Crystal  Case  Functional  Result
isolated neutral Ne–Kr diatomic system  minimum-energy electronic state among those found  scalar-relativistic r2SCAN  E_HOMO at R = 0.45 Å -4.54 eV; E_HOMO at R = 0.5 Å -4.60 eV; E_HOMO at R = 0.6 Å -4.29 eV; E_HOMO at R = 0.7 Å -4.05 eV; E_HOMO at R = 0.8 Å -3.91 eV; E_HOMO at R = 0.9 Å -3.80 eV
isolated neutral O–Sn diatomic system  minimum-energy electronic state among those found  scalar-relativistic r2SCAN  E_HOMO at R = 1.1 Å -3.44 eV; E_HOMO at R = 1.2 Å -4.49 eV; E_HOMO at R = 1.3 Å -5.31 eV; E_HOMO at R = 1.4 Å -5.89 eV; E_HOMO at R = 1.5 Å -6.27 eV; E_HOMO at R = 1.6 Å -6.52 eV
isolated neutral Se–Ag diatomic system  minimum-energy electronic state among those found  scalar-relativistic r2SCAN  E_HOMO at R = 1.3 Å -5.68 eV; E_HOMO at R = 1.4 Å -5.55 eV; E_HOMO at R = 1.5 Å -5.47 eV; E_HOMO at R = 1.6 Å -5.41 eV; E_HOMO at R = 1.8 Å -5.34 eV; E_HOMO at R = 2 Å -5.28 eV
an isolated pair of neutral Ar and Mn atoms  lowest electronic state found  scalar-relativistic r2SCAN  E_HOMO at R = 0.5 Å -3.93 eV; E_HOMO at R = 0.6 Å -4.60 eV; E_HOMO at R = 0.7 Å -5.57 eV; E_HOMO at R = 0.8 Å -5.00 eV; E_HOMO at R = 0.9 Å -4.58 eV; E_HOMO at R = 1 Å -4.58 eV